Computed values

r²SCAN predicts that LuCu$_2$ [Imma, #74] has a Lu 5d orbital occupancy per atom of 2.3, an E$_F$-referenced center of mass of the occupied Lu 5d partial DOS of -2.62 eV, a Lu 4f orbital occupancy per atom of 14, an E$_F$-referenced center of mass of the occupied Lu 4f partial DOS of -5.04 eV, a Cu 3d orbital occupancy per atom of 9.7 and an E$_F$-referenced center of mass of the occupied Cu 3d partial DOS of -3.33 eV. r²SCAN gives Cu$_2$AgGa$_8$ [C2/m, #12] a Ga 4p orbital occupancy per atom of 2.0 and an E$_F$-referenced center of mass of the occupied Ga 4p partial DOS of -4.09 eV. r²SCAN predicts that ScPt$_9$In$_2$ [P4/mmm, #123] has a Sc 3d orbital occupancy per atom of 1.8, an E$_F$-referenced center of mass of the occupied Sc 3d partial DOS of -3.02 eV, a Pt 5d orbital occupancy per atom of 9.0, an E$_F$-referenced center of mass of the occupied Pt 5d partial DOS of -3.21 eV, an In 5s orbital occupancy per atom of 1.2 and an E$_F$-referenced center of mass of the occupied In 5s partial DOS of -6.20 eV. r²SCAN gives Ni$_2$Zn$_3$In [P6/mmm, #191] a Ni 3d orbital occupancy per atom of 9.0, an E$_F$-referenced center of mass of the occupied Ni 3d partial DOS of -1.82 eV, a Zn 3d orbital occupancy per atom of 10, an E$_F$-referenced center of mass of the occupied Zn 3d partial DOS of -7.86 eV, an In 5s orbital occupancy per atom of 1.4 and an E$_F$-referenced center of mass of the occupied In 5s partial DOS of -6.14 eV. r²SCAN predicts that CaInF$_5$ [Immm, #71] has an In 5s orbital occupancy per atom of 0.4, an occupied In 5s band center relative to the valence band maximum of -4.08 eV, an In 5p orbital occupancy per atom of 0.5, an occupied In 5p band center relative to the valence band maximum of -2.20 eV, a F 2p orbital occupancy per atom of 5.7 and an occupied F 2p band center relative to the valence band maximum of -1.10 eV. r²SCAN gives Mo$_4$Fe$_3$ [P6/mmm, #191] a Mo 4d orbital occupancy per atom of 5.3, an E$_F$-referenced center of mass of the occupied Mo 4d partial DOS of -2.67 eV, a Fe 3d orbital occupancy per atom of 6.7 and an E$_F$-referenced center of mass of the occupied Fe 3d partial DOS of -2.70 eV. r²SCAN predicts that LaY$_2$Si$_6$ [P6/mmm, #191] has a Si 3p orbital occupancy per atom of 2.8 and an E$_F$-referenced center of mass of the occupied Si 3p partial DOS of -4.22 eV. r2SCAN+rVV10 predicts that C$_3$H$_4$KN$_3$O$_4$ [C2/m, #12] has a N 2p orbital occupancy per atom of 4.0, an occupied N 2p band center relative to the valence band maximum of -4.65 eV, a H 1s orbital occupancy per atom of 0.4 and an occupied H 1s band center relative to the valence band maximum of -7.04 eV. r2SCAN+rVV10 gives Ba$_2$NAt [R$\bar{3}$m, #166] a Ba 5p orbital occupancy per atom of 6.0, an occupied Ba 5p band center relative to the valence band maximum of -12.73 eV, a N 2p orbital occupancy per atom of 4.7, an occupied N 2p band center relative to the valence band maximum of -0.52 eV, an At 6p orbital occupancy per atom of 5.6 and an occupied At 6p band center relative to the valence band maximum of -3.00 eV. r²SCAN predicts that SrZn$_2$Ga$_5$ [Immm, #71] has a Zn 3d orbital occupancy per atom of 9.9, an E$_F$-referenced center of mass of the occupied Zn 3d partial DOS of -7.99 eV, a Ga 4s orbital occupancy per atom of 1.3, an E$_F$-referenced center of mass of the occupied Ga 4s partial DOS of -6.15 eV, a Ga 4p orbital occupancy per atom of 2.4 and an E$_F$-referenced center of mass of the occupied Ga 4p partial DOS of -3.72 eV. r²SCAN predicts that LaMg6Ag6 [Immm] has a La 5d orbital occupancy per atom of 2.9, an E$_F$-referenced center of mass of the occupied La 5d partial DOS of -1.49 eV, a La 4f orbital occupancy per atom of 0.1, an E$_F$-referenced center of mass of the occupied La 4f partial DOS of -1.57 eV, an Ag 4d orbital occupancy per atom of 9.9 and an E$_F$-referenced center of mass of the occupied Ag 4d partial DOS of -5.08 eV. r2SCAN+rVV10 predicts that PtTeCl$_2$ [P2$_1$/m, #11] has a Cl 3p orbital occupancy per atom of 5.4 and an occupied Cl 3p band center relative to the valence band maximum of -2.63 eV. r²SCAN predicts that Cr$_4$AlSiC$_2$ [P$\bar{6}$m2, #187] has a Cr 3d orbital occupancy per atom of 5.1, an E$_F$-referenced center of mass of the occupied Cr 3d partial DOS of -2.77 eV, an Al 3p orbital occupancy per atom of 2.2, an E$_F$-referenced center of mass of the occupied Al 3p partial DOS of -3.81 eV, a Si 3p orbital occupancy per atom of 2.7 and an E$_F$-referenced center of mass of the occupied Si 3p partial DOS of -4.50 eV. r²SCAN gives monoclinic KZn(BH4)Cl2 [P21/m] a K 3p orbital occupancy per atom of 6.0, an occupied K 3p band center relative to the valence band maximum of -11.34 eV, a Zn 3d orbital occupancy per atom of 10, an occupied Zn 3d band center relative to the valence band maximum of -4.83 eV, a B 2p orbital occupancy per atom of 2.9 and an occupied B 2p band center relative to the valence band maximum of -1.41 eV. r2SCAN+U gives Cr$_4$OF$_{11}$ [P1, #1] a Cr 3d orbital occupancy per atom of 3.8, an occupied Cr 3d band center relative to the valence band maximum of -2.76 eV, an O 2p orbital occupancy per atom of 4.6, an occupied O 2p band center relative to the valence band maximum of -3.35 eV, a F 2p orbital occupancy per atom of 5.6 and an occupied F 2p band center relative to the valence band maximum of -4.23 eV. r²SCAN predicts that LaFe4Si [Cmmm] has a La 5d orbital occupancy per atom of 2.6, an E$_F$-referenced center of mass of the occupied La 5d partial DOS of -2.65 eV, a La 4f orbital occupancy per atom of 0.2, an E$_F$-referenced center of mass of the occupied La 4f partial DOS of -1.86 eV, a Fe 3d orbital occupancy per atom of 6.7 and an E$_F$-referenced center of mass of the occupied Fe 3d partial DOS of -2.54 eV.